Computed values

GGA-PBEsol run on CrFe₃S₄ [P4̄3m] finished: magnetic moment = 0.19 μ_B/atom
GGA-PBEsol run on Gd₂NiAl₄Si₂ [I4/mmm] finished: magnetic moment = 1.56 μ_B/atom
WC run on Cu₂FeAlO₄ [P3̄m1], +3% biaxial strain in the (10-10) plane finished: magnetic moment = 0.13 μ_B/atom
r²SCAN run on CuIn2PtO6 [R3], on the lattice of CuBi2PtO6 finished: magnetic moment = 0.10 μ_B/atom
HSE run on Mg₆MnAs₂ [P6̄2m], +0.75% uniaxial strain along [0001] finished: magnetic moment = 0.47 μ_B/atom
GGA-PBEsol run on Mn2Ga2AlIn [Amm2] finished: magnetic moment = 0.46 μ_B/atom
optB88-vdW run on CaCrO₂ [P4/mmm] (remark: not the ground state) finished: magnetic moment = 0.75 μ_B/atom
GGA-PBEsol run on TaCo [Pm3̄m], -3% biaxial strain in the (001) plane, other dimensions held (remark: not the ground state) finished: magnetic moment = 0.00 μ_B/atom
PBEsol+SOC run on Ca₂Co₂O₅ [P4/mmm] (remark: not the ground state; doubtful) finished: magnetic moment = 0.33 μ_B/atom
HSE run on SrMnZnAs [P4/nmm], on the lattice of SrMnZnP (remark: doubtful: a control may not isolate what it is meant to, or may not be quite as described) finished: magnetic moment = 1.05 μ_B/atom
WC run on Co₂Pt [P3̄m1] finished: magnetic moment = 1.23 μ_B/atom
GGA-PBEsol run on Fe₄Ge [I4/m], spins 120° spiral finished: magnetic moment = 0.00 μ_B/atom
GGA-PBEsol run on Mn₂CoPt₂Ni [P4mm] (remark: not the ground state) finished: magnetic moment = 1.75 μ_B/atom
HSE run on ScInGaCrO₆ [R3] finished: magnetic moment = 0.30 μ_B/atom
GGA-PBEsol run on BaVCoP₂ [I4̄m2], at 6 GPa finished: magnetic moment = 0.07 μ_B/atom
HSE run on UNCl [P4/nmm], +2% uniaxial strain along [001] finished: magnetic moment = 0.67 μ_B/atom
r²SCAN run on Hf₅TaVC₃ [P3m1] finished: magnetic moment = 0.18 μ_B/atom
BEEF-vdW run on Fe₂AlGe [Fmm2], spins ferromagnetic (remark: doubtful) finished: magnetic moment = 0.04 μ_B/atom
LDA run on MnFeCo₃Ni₃ [P4mm] finished: magnetic moment = 1.12 μ_B/atom
GGA-PBEsol run on Ti4CrN5 [R-3m] finished: magnetic moment = 0.21 μ_B/atom
DD-RSH-CAM run on CsOsF₆ [R3̄m], +0.5% uniaxial strain along [1-100] finished: magnetic moment = 0.38 μ_B/atom
GGA-PBEsol run on Ni₄CrSe₈ [F4̄3m] (remark: not the ground state) finished: magnetic moment = 0.16 μ_B/atom
r²SCAN run on Ni₂CoAl₄ [P4/mmm] finished: magnetic moment = 0.21 μ_B/atom
r²SCAN run on HfTaMo2O8 [C2/m] finished: magnetic moment = 0.42 μ_B/atom
HSE run on Na3RhO4 [I4/mmm] finished: magnetic moment = 0.25 μ_B/atom
GAM run on TiCoPtZn [F4̄3m] (remark: not the ground state) finished: magnetic moment = 0.26 μ_B/atom
HSEsol run on Ru₃Co₂ [I4/mmm], +2.4% uniaxial strain along [001] (remark: doubtful: the cells may be in different spin or electronic states, so their differences needn't come from the stated change) finished: magnetic moment = 1.22 μ_B/atom
BLYP run on Ru₄IrCoSi₂ [P4̄m2] finished: magnetic moment = 0.16 μ_B/atom
SOGGA run on Fe₉Al₂Ga [C2/m], Immm order finished: magnetic moment = 1.47 μ_B/atom
LDA run on MnFePtNi₅ [Amm2] finished: magnetic moment = 1.17 μ_B/atom
optPBE-vdW run on MnRuFeAl [F4̄3m] (remark: not the ground state) finished: magnetic moment = 0.51 μ_B/atom
TM run on NiRhPdGa [F4̄3m], -1% biaxial strain in the (001) plane finished: magnetic moment = 0.24 μ_B/atom